We ran DFT-r2SCAN on a substitutional rhenium impurity at the copper site (Re_Cu) (site 2 of 2) in Cu2ZnSnS4 [I-4, no. 82] (1 in 8) and found that its substitution energy is 3.3 eV.